First-principles data

Crystal  Space group  System  Functional  Magnetic moment [μB per atom]
FePt2Ni8  C2/m  (100) surface, 6.2 Å film  DFT-HSE06  1.00